Simulation summary

r2SCAN on PBEsol geometries gives Rh randomly substituted for Mo in Mo (Im-3m) (concentration of 12.0 per 100 host sites) an approximate percentage of the projected density of states at EF on Mo atoms of 81 % and an approximate percentage of the projected density of states at EF on Rh atoms of 19 %. harmonic transition-state theory on rev-vdW-DF2 gives the reaction Rh(Me-amd)(CO)2* → Rh(Me-amd)(CO)* + CO* on Rh(111) precovered with 6.4 CH3 per nm² (1.57 nm² cell, Me-amd: N,N'-dimethylacetamidinate) (remark: this method missed its lab check on clean surfaces' barriers; the saddle has no imaginary mode on a rigid slab; any barrier to entering the layer is left out; may be too fast, as any rise to the separated fragments isn't counted) a decadic logarithm of the reactive sticking coefficient at 300 °C in the absence of blocking by the layer of 0.0. rev-vdW-DF2 predicts that an ordered monolayer of the carboxylic acid C12H22O2 (R-COOH → RCOO* + ½ H2, R = undec-10-enyl) on clean TiN(100) surface (Γ = 4.48 molecules nm⁻², 2/cell) (remark: this kind of calculation missed its lab check; such changes were mostly too negative) has a ΔWF upon coating of 0.44 eV. r2SCAN + transition-state theory with a kT/h prefactor predicts that a regular Hf-O bond near the interface of orthorhombic HfO2(100) on amorphous SiO2 (0.6 Å into the orthorhombic HfO2 from interface 1, total charge 0, reaction: Hf-O + H2 → Hf-H + H-O) (remark: one path at one site in one model; not checked against measurements) has a lg(kf/s⁻¹), ZPE-corrected, at 125 °C of -9.3, a lg(kf/s⁻¹), ZPE-corrected, at 400 °C of 0.0, a log10 of the ZPE-corrected reverse rate constant in s⁻¹ at 125 °C of 3.6 and a log10 of the ZPE-corrected reverse rate constant in s⁻¹ at 400 °C of 7.7. HISS predicts that the F_i-F_C complex in 4H-SiC (at a cubic (k) C lattice site, total spin moment 1 μB in the +1 charge state and 0 μB in the 0 charge state) (remark: such values missed their lab check) has a luminescence band width at 0 K for capture of a hole by the defect with charge 0 of 0.28 eV. r2SCAN+rVV10 predicts that an M-phase (P21/c) ZrO2 (-111) film with 6 layers of metal ions and vacuum on both sides (clean surfaces, 1 Be substituting for Zr and 1 O vacancy per 44 Å² cell, dopants in the subsurface (second) cation layer) (remark: not checked against measurements; includes a lasting rearrangement of the host; includes a move of the O vacancy to the surface) has a ⟨ECoN⟩ of Be of 3.0, an avg. bond length (Be) of 1.577 angstrom, an average q_Bader(Be) of 1.74 e, a minimum Be–oxygen vacancy separation of 4.80 angstrom and a mean change in the vectors of bonds distant from the dopant sites of 0.04 angstrom. r2SCAN+SOC + a Boltzmann size-effect model gives Au3Hf (Pmmn) (orientation average, monocrystalline, completely diffuse surface scattering, lattice constant a < b) (remark: not checked against measurements; its bulk resistivity comes from a calculation that missed its lab check) a thin-film resistivity at 295 K and 5 nm thickness of 43.7 μΩ·cm, a thin-film resistivity at 295 K and 10 nm thickness of 35.0 μΩ·cm, a thin-film resistivity at 295 K and 20 nm thickness of 30.6 μΩ·cm and a thin-film resistivity at 295 K and 50 nm thickness of 28.1 μΩ·cm. r2SCAN+rVV10 predicts that CoSi2(111) with an Si-Co-Si surface trilayer, originally bare, with an adsorbed Cl density of 16.4 atoms nm⁻² (lateral cell area of 1.10 nm²) (remark: a rebuilt layer, which a real surface needn't reach; from a provisional projection; r2SCAN+rVV10's magnetism here may be an artefact) has a mean ICOHP for Cl-Si pairs where the added Cl binds to 1 Si of -7.16 eV and an ICOBI bond index of the Cl–Si bonds, averaged over added Cl with Si coordination number 1 of 0.87. PBEsol on HSE06 geometries gives the H_i-Y_Zr complex in ordered Hf0.5Zr0.5O2 (Pc) (polar orthorhombic phase, Hf and Zr in alternate (001) planes, charge -1, spin 1/2, about C1 symmetry, nucleus: Zr with 7 O at 2.05 to 2.25 Å, 3.53 Å from the atom with the most spin) (remark: hardly checked against measurements for such a metal; this charge is never the stable one; the orbital term is left out, and may be large; the isotropic part lacks core polarization) an anisotropic component (A∥ − A_iso)/2 of the ⁹¹Zr hyperfine tensor of 1.47 MHz. RPBE on r2SCAN geometries gives vacancy-assisted Sn migration in Hf (P6_3/mmc) (substitutional on the Hf site, paired with V_Hf) (remark: not checked against measurements) an activation energy for migration within the (001) plane of 0.96 eV, an upper bound on the migration barrier for three-dimensional diffusion of 0.99 eV, a highest saddle-point energy for solute jumps, relative to the most stable solute–vacancy pair of 0.77 eV and a binding energy of the solute–vacancy pair (positive values mean binding) of 0.15 eV. transition-state theory on rev-vdW-DF2 with r2SCAN+rVV10's prefactor predicts that Nb_1 on clean ZrN(100) (remark: the same calculation in r2SCAN+rVV10 missed its lab check on barriers; the program warned about an electronic state) has a site-to-site jump frequency per path along the easiest direction at 25 °C of 3.7e-06 s⁻¹, a site-to-site jump frequency per path along the easiest direction at 100 °C of 0.015 s⁻¹, a site-to-site jump frequency per path along the easiest direction at 250 °C of 210 s⁻¹ and a site-to-site jump frequency per path along the easiest direction at 400 °C of 41000 s⁻¹. HSE06 predicts that Pt on Zn's site in wurtzite ZnO (P63mc) (net spin 0 μB at charge 0 and 1 μB at charge -1, in a metastable form at charge 0) (remark: such energies were too low in their lab check) has a vertical defect-to-conduction-band transition energy, initial charge -1 of 1.10 eV and an Eem for hole capture at q = -1 (vertical, if radiative) of 1.44 eV. r2SCAN gives an O atom (bonded to 3 In and 1 Ga; 2.64 Å from the defect) at an O vacancy holding one H (charge -1; as H on metal; the missing O was bonded to 1 In and 2 Ga; nearest metals Ga at 1.5 Å, In at 1.6 Å, Ga at 2.3 Å, Ga at 3.3 Å and In at 3.4 Å) in amorphous In-Ga-O with In:Ga = 1:2 (remark: such values missed their lab check; a learned potential made the glass; metals trap two of the electrons, and in HSE06 such forms are almost never as stable as charge +1) a ¹⁷O quadrupolar coupling constant C_Q of 2.88 MHz and an EFG asymmetry parameter η of 0.89. HSE06 gives Cr on Mg's site in MgO (Fm-3m) (charge 0, spin 2, about D4h symmetry, nucleus: O with 1 Cr at 2.07 Å and 5 Mg at 2.12 to 2.13 Å, 2.07 Å from the atom with the most spin, mean of 2 alike) a ¹⁷O Fermi contact term of 1.31 MHz, a ¹⁷O anisotropic hfi parameter (A∥ − a)/2 of 0.79 MHz, a ¹⁷O quadrupolar coupling constant CQ of -1.19 MHz, an EFG asymmetry parameter η of 0.00, a site spin magnetisation (Voronoi-cell integration) of 0.034 electrons and a PAW-sphere s spin population of the atom of -0.001 electrons. PBEsol predicts that C at a vacancy of Al near Al on Hf's site in HfAl (Cmcm) (remark: not checked against measurements) has a formation energy relative to that of interstitial C next to a vacancy of Hf of -0.29 eV. r2SCAN+rVV10 gives rock salt AlN with C on 4.17% of the anion sites and O on 4.17% of the anion sites (fully relaxed Al48C2N44O2 supercell) an ECN(C) of 6.0 and an average bond length lav of C of 1.997 angstrom.